DFT results

Calculations on GaN:Mg (N_Mg = 10^15 cm⁻³, T_growth = 910 °C, anion share = 1) with VASP (PBEsol with hybrid band edges) yield a thermal ionisation energy of the acceptor of 0.529 eV.
Calculations on BaAgAs (P-6m2, #187) with r2SCAN yield a ρ of 6.33 g cm⁻³, a ΔE vs. competing phases of 25 meV/atom, an atomization energy per atom of 3.51 eV per atom and an electronic DOS g(EF) of 0.00 per eV per atom.
With evGW0, we obtain for hexagonal InGaO₃ (P6₃/mmc, #194) a calculated band-gap energy of 3.8 eV. In the lab, InGaO3 (β-Ga2O3 type, C2/m) shows a band gap of 3.3 eV (approximate).
Calculations on the (110) surface of MnCu3Be4 (Im-3m) with learned potential, on a structure that it relaxed and DFT didn't yield a MLIP adsorption energy E_ads of Cl at the MLIP-relaxed geometry of -1.54 eV, an adsorption energy E_ads of OH (structure optimized and energy computed with a machine-learning interatomic potential) of -1.36 eV and a ΔE_Cl* − ΔE_OH* (ML potential, structure optimized with the same potential) of -0.18 eV.
With r²SCAN+rVV10, we obtain for Li₃AgRe₄O₈F₁₆ (Pmm2, #25) a magnetic moment per atom of 0.0 μ_B/atom.
Calculations on copper antimony disulfide (C2/m, #12) with PBE yield a ρ of 4.74 g cm⁻³ and an atomization energy per atom of 3.31 eV per atom. As measured, CuSbS2 (chalcostibite, Pnma) has a density of 4.95 g/cm³.
With r²SCAN+rVV10, we obtain for the (10-11) surface of Rh(HF2)3 (R-3) an E_vac − E_VBM of 7.3 eV.
Calculations on the (001) surface of AlGeTaN4 (P21/m) with r²SCAN+rVV10 yield a surface energy per unit area of 0.5 J/m2.
With r2SCAN, we obtain for a (10-10) slab of Zr₃Mo₂Al₃B (P6₃/mcm, #193) an electron work function of 4.8 eV.
Calculations on Ra₅Cl₂F₈ (P3m1, #156) with r2SCAN yield a formation energy from the elements of -3.8 eV per atom.
Calculations on a (0001) slab of LaAcTh₁₀ (P3m1, #156) with r²SCAN+rVV10 yield a surface energy per unit area of 0.8 J/m2.
With r2SCAN, we obtain for PdGa (Pm-3m, #221) a ρ of 10.03 g cm⁻³, an atomization energy per atom of 4.03 eV per atom and an electronic DOS g(EF) of 0.319 per eV per atom.